Sc2O3 (R-3) by MACE-MPA-0+D3(BJ) (machine-learned potential) → energy relative to the C2/m structure 24.06 meV/atom
WV3O8 (tungsten vanadium oxide) (Cmmm), ε_biax = -1% in the (001) plane by r2SCAN meta-GGA → calculated band gap 0.00 eV
Ti5Ga intermetallic (Cmmm) by HISS → bulk modulus 131 GPa
CaO8S2Sr (R-3), uniaxially strained by +1.6% along [0001] by r2SCAN meta-GGA → volume 12.9 Å³ per atom
C4H16B5NO11 (P1), ε_biax = -0.75% in the (001) plane by HSE12 → electron effective mass 0.72 electron masses
rubidium lead trichloride (R-3c), in the unit cell of RbPbBr3 by r2SCAN+SOC → calculated band gap 1.90 eV
Hg2S2Te3Zn3 (R3m), uniaxially strained by -3% along [1-100] by N12 → calculated band gap 0.00 eV
YIn2Ga2As5 (yttrium indium gallium arsenide) (Immm) by DFT (PBEsol) → volume 21.5 Å³ per atom
Cd3S2Te2Zn (R3m) by AM05 (remark: doubtful: it includes the strain energy of another functional's geometry) → formation energy -0.47 eV per atom
LaNiO2 (lanthanum nickel oxide) (R-3m), in the unit cell of GdNiO2 by DFT (PBEsol) (remark: doubtful) → density of states within about 0.2 eV of the Fermi level 1.163 states/eV per atom, spin polarisation near the Fermi level -100 %
dinickel nitride (P42/mnm) by DFT (PBEsol) → volume 9.4 Å³ per atom
BeHg2STe2 (I-4m2) by DFT (PBEsol) → elastic constant C44 26.66 GPa, Poisson's ratio (Hill average) 0.334, longitudinal speed of sound in a polycrystal 3.331 km/s, transverse speed of sound in a polycrystal 1.662 km/s, elastic Debye temperature 184.8 K